Calculated properties

crystal & space group & case & theory & remark & result \\
\hline
wurtzite gallium mononitride & - & $\mathrm{Pd_{Ga}}$ defect, charge state 0, 3 unpaired spins, defect concentration 1e20 cm⁻³, isotropic average & HSE06 (partly with r²SCAN force constants) + T-matrix and Boltzmann transport & the same calculation in r2SCAN missed its lab check; leaves out scattering by the defect's spin or reorientation & κ$_L$ (300 K, boundary MFP 20 nm) 17.1 W/m·K; κ$_L$ (300 K, boundary MFP 100 nm) 37.2 W/m·K; κ$_L$ (300 K, boundary MFP 1000 nm) 70.4 W/m·K \\
α-quartz SiO2(10-10) with 7.6 vicinal silanols per nm², after adsorbing 6.1 HCl per nm² & - & in-plane supercell area: 1.31 nm2 & HSE06//r²SCAN+rVV10 & - & change in vacuum level on surface modification, aligned to the potential in the slab interior 0.73 eV \\
Co atom dissolved interstitially in amorphous MgSiO$_3$ & - & defect charge -1, E$_F$ at mid-gap, mean over cells (lowest-energy site in each) & DFT (r2SCAN) & not checked against measurements; a learned potential made the glass; the glass settled further in some cells & solution energy relative to bulk Co 3.85 eV; insertion energy relative to an isolated Co atom -0.77 eV \\
amorphous In-Ga-Zn oxide (In:Ga:Zn = 2:3:1) & - & Ga atom (neighbours O at 1.85, 1.86, 1.93 and 1.94 Å; H at 1.87 Å; nearest metal Zn at 2.86 Å; 1.87 Å from the defect) at interstitial H (charge -1; as H on metal; nearest metals Ga at 1.9 Å, In at 1.9 Å, Ga at 3.0 Å, Ga at 3.2 Å and Ga at 3.3 Å) & HSE06 on r²SCAN geometries & such values missed their lab check; a learned potential made the glass; usually not the lowest form at this charge & ⁷¹Ga QCC (C_Q) -22.6 MHz; η (EFG) 0.65 \\
amorphous Al2O3 on amorphous In3GaZn2O8 & - & added Al atom (bonded to 6 O at 1.84 to 2.23 Å; 6.5 Å into the amorphous In3GaZn2O8 from the interface) at Al on In's site with added H (charge +1; 6.9 Å into the amorphous In3GaZn2O8 from the interface) in a stack & HSE06 ΔSCF & atoms' shifts narrowly missed their lab check; one small model of the interface; includes this model's interface dipole & XPS binding energy of Al 2p from the valence-band edge of amorphous In$_3$GaZn$_2$O$_8$, with single-line calibration to experiment 72.08 eV \\
gas-phase dissociative ionization e⁻ + Ni(OH)(iPr-amd) → Ni(OH)⁺ + iPr-amd + 2 e⁻ & - & iPr-amd: N,N'-diisopropylacetamidinato & ωB97M-V//ωB97X-D3(BJ) & not checked against measurements & reaction threshold energy from thermochemistry at 0 K 12.08 eV \\
reaction Co(EtCp)2* → Co(EtCp)* + (EtCp)* on Co(0001) & - & - & harmonic transition-state theory on RPBE//rev-vdW-DF2 & the path may rise further; only an estimate, as no saddle converged; the reactant is unbound in this method, so this means little & lg(k$_{fwd}$/s⁻¹) at 200 °C -7.1; lg(k$_{fwd}$/s⁻¹) at 300 °C -3.6; lg(k$_{fwd}$/s⁻¹) at 400 °C -1.2 \\
complex-formation step [Hg(CH$_3$N$_5$)(OH)(H$_2$O)$_2$]⁺ + CH$_2$N$_5$⁻ → [Hg(CH$_2$N$_5$)$_2$(H$_2$O)$_2$] + H$_2$O in aqueous medium & - & ligand, in any protonation state: 5-aminotetrazolate & ωB97M-V/C-PCM//B3LYP-D4 with no outer waters & the same calculation in ωB97M-V/SMD missed its lab check & common logarithm of the equilibrium binding constant at 25 °C 9.5 \\
tetragonal iridium(IV) oxide & P4$_2$/mnm & Ag interstitial migration & DFT (r2SCAN) & a structure wasn't relaxed in its final electronic state & QTAIM (Bader) net atomic charge of Ag at the saddle point 0.72 e; magnetic moment of Ag at the transition state 0 Bohr magnetons; transition-state relaxation volume 12.8 Å^3; d$_{min}$(Ag-O) at the TS 2.09 angstrom; d$_{min}$(Ag-Ir) at the TS 2.45 angstrom \\
gaseous P(OH)3 & - & name: trihydroxyphosphine & binary-encounter-Bethe (BEB) theory on G0W0 levels//ωB97X-D3(BJ) & not checked against measurements & electron-impact total ionization cross section (TICS) at 10 eV 0.00257 Å²; electron-impact total ionization cross section (TICS) at 12 eV 0.243 Å²; electron-impact total ionization cross section (TICS) at 15 eV 0.926 Å²; electron-impact total ionization cross section (TICS) at 20 eV 2.62 Å²; electron-impact total ionization cross section (TICS) at 30 eV 5.40 Å²; electron-impact total ionization cross section (TICS) at 50 eV 8.04 Å² \\
SiO$_2$ on polar 4H-SiC surfaces & - & O atom (bonded to 1 Si at 1.61 Å and 1 As at 1.83 Å with an angle of 114°; bonded to the added As; 3.0 Å into the amorphous SiO2 from the interface at the Si face (0001) of 4H-SiC) at a Si dangling bond (backed by three O) with As in place of the Si (charge 0; 4.7 Å into the amorphous SiO2 from the interface at the Si face (0001) of 4H-SiC) in a stack & r²SCAN ΔSCF on HSE06 geometries & atoms' shifts narrowly missed their lab check; one small model of the interface & XPS binding-energy shift of O 1s from the same atom's defect-free value -0.58 eV \\
tetragonal (P42/nmc) HfO$_2$:Tm with Tm at a cation-site fraction of 6.25% and compensating V_O at an O-site fraction of 1.56% & - & fully relaxed, single Hf$_{30}$Tm$_2$O$_{63}$ SQS & DFT-PBEsol & not checked against measurements; 4f levels left out & calculated band gap (counting any defect levels) 4.36 eV \\